First-principles data

InGaZnO4 (amorphous, quench rate = 3 K/ps), Ga atom (with a share of the trapped electrons; neighbours O at 1.82, 1.91 and 1.92 Å; nearest metal Zn at 2.34 Å; 4.51 Å from the defect) at interstitial H (charge -1; as a hydroxyl; nearest metals Ga at 2.4 Å, Zn at 2.5 Å, Ga at 2.5 Å, Zn at 2.7 Å and Zn at 2.8 Å) by LAK ΔSCF on r2SCAN geometries (remark: not checked against measurements; a learned potential made the glass; it may ionize in a larger cell; metals trap two of the electrons, and in HSE06 such forms are almost never as stable as charge +1; includes a lasting rearrangement of the glass; without the cell's charged background, about 0.2 eV higher per unit of positive charge) -> Ga 2p BE shift vs. mean Ga BE of the defect-free film -1.20 eV